CuRhNi2Al2 [Amm2] by r2SCAN+rVV10 -> enthalpy of formation -0.43 eV per atom